crystal  symmetry  case  theory  remark  result
Pt3Cu  Pmmm  -  PET-OMat-S (machine-learned potential)  -  formation enthalpy -0.07 eV per atom
GaInSc2SiO8  Cm  -  r²SCAN  -  theoretical electronic band gap 3.63 eV
PbSb2O6  P-31m  +0.5% biaxial strain in the (11-20) plane  GGA-PBE  -  strain energy per atom 0.252 meV/atom; mean biaxial stress (tension positive) 0.722 GPa
Zr4C3Si  P6_3/mmc  -  PET-MAD-S 1.6 (machine-learned potential)  -  frequency of the lowest Γ-point optical mode (negative values denote imaginary frequencies) 51.21 cm^-1
cubic VPbO3  -  spins alternating (001) planes  r²SCAN  doubtful: it includes the strain energy of another functional's geometry  ΔE with respect to the FM-initialized state 18.32 meV per V atom
Nb2Cu2O7  C2  -  GGA-PBE  -  D_calc 3.462 g/cm3; nearest-neighbor distance averaged over all atoms 1.856 Å; unit cell dimension a 9.478 Å; unit-cell parameter b 8.461 Å; lattice parameter c 5.985 Å; interaxial angle β in the conventional cell 121.9 °
TiHfSe4  P-4m2  -  MACE-MPA-0 (machine-learned potential)  -  frequency of the lowest Γ-point optical mode (negative values denote imaginary frequencies) -53.59 cm^-1
ZnSiO3  Ibam  -  GGA-PBE  -  hole conductivity effective mass (directional harmonic mean) 1.610 m₀